Formula; Case; Theory; Remark; (+3/+2) charge transition level above the a-InGaZnO₄ VBM [eV]
interstitial In near a-SiO₂ on a-InGaZnO₄, model 2; 0.6 Å into the amorphous SiO2 from interface 1, bonded to 6 O at charge +3, bonded to 6 O at charge +1; TASK; "one site in one model; a metastable level in HSE06; includes a wider rearrangement of the stack; not converged with the cell's size; the same calculation in HSE06 missed its lab check"; 2.28